First-principles data

Within rev-vdW-DF2, TaI₅ on Si-terminated TaSi₂(10-12) with a preadsorbed N(CH₃)₂ density of 3.9 × 10¹⁴ cm⁻² (1.53 nm² cell) (remark: an adsorbed state may be short-lived; it may split as it lands) is found to have a longest Ta-I bond length in the adsorbate of 2.74 Å.